| Crystal | Symmetry | Case | Method | Remark | Result |
|---|---|---|---|---|---|
| NbRu₅CoAl₅ | I-4m2, #119 | - | OFR2 | doubtful: it includes the strain energy of another functional's geometry | formation energy per atom -0.6 eV/atom |
| Al2Si2O7 | Fd-3m | - | PET-OMat-S (machine-learned potential) | without LO-TO splitting | highest-frequency Γ mode without LO–TO splitting 946 cm^-1 |
| ordered Al₀.₅Ga₀.₅P₀.₇₅As₀.₂₅ | P3m1, #156 | - | DFT-r2SCAN | - | photon energy at which the absorption coefficient reaches 10 μm⁻¹ 3.083 eV; power reflection coefficient at 589 nm 28.68 %; n(589 nm) 3.306; Im(ñ) at 589 nm 0.006; n(193 nm) 1.637; Im(ñ) at 193 nm 2.919 |
| MgScBi | P4/nmm | - | SG4 | without LO-TO splitting | highest-frequency Γ mode without LO–TO splitting 251 cm^-1 |
| Ti₃SnSe₃Te₅ | P3m1, #156 | on the lattice of Ti3VSe3Te5 | r²SCAN+rVV10 | - | computed band gap E_g 0.0 eV |
| Pb7STe6 | C2/m | +0.5% biaxial strain in the (001) plane | DFT-r2SCAN | - | first-shell S bond distance (max.) 3.086 Å; out-of-plane strain normal to (001) -0.363 % |
| Fe₄IrCoSi₂ | P-4m2, #115 | - | DFT-PBEsol | - | crystallographic density D_x 9.790 g/cc; ⟨d_NN⟩ 2.418 Å; a 3.987 Å; cell length c 5.662 Å; mean distance d_avg of the 8 nearest atoms from the Co site 2.404 Å |
| nickel tantalate | P-42₁m, #113 | - | DFT-PBEsol | doubtful | hole conductivity effective mass (directional harmonic mean) 6.075 m0 |